First-principles data

According to MACE-MPA-0 (machine-learned potential), an As atom occupying a Si lattice site in Pd6GeSi2 [P31m] (1 in 6) has a substitution energy of 0.65 eV.
According to WC, K substituting for Ba in Ba2MgB6O12 [R-3] (1 in 4) (remark: doubtful: it includes the strain energy of another functional's geometry) has a substitution energy of 5.25 eV.
At the rVV10 level, a P atom occupying a Te lattice site (site 5 of 7) in WMo3SeTe7 [P3m1] (1 in 28) shows a substitution energy of 0.17 eV.
According to r²SCAN, Se substituting for N (next to 3 In and 3 Sc) in Sc4In3N7 [P-1] (1 in 14) (remark: doubtful: it includes the strain energy of another functional's geometry) has a substitution energy of 3.14 eV.
At the PBE+D3 level, a Cd atom occupying an Al lattice site (site 2 of 2) in ordered Ga0.25Al0.75As [P-3m1] (1 in 12) (remark: doubtful: it includes the strain energy of another functional's geometry) shows a substitution energy of 0.96 eV.
According to r²SCAN, Ge substituting for Si in A15 Mo3Si [Pm-3n] (1 in 8) has a substitution energy of 0.67 eV.
According to r²SCAN, Pb substituting for Al in GaAlO3 [R3c] (1 in 8) has a substitution energy of 8.66 eV.
At the MACE-MPA-0 (machine-learned potential) level, Au substituting for Ru in TiNbRu2 [P4/mmm] (1 in 16) (remark: doubtful) shows a substitution energy of 1.48 eV.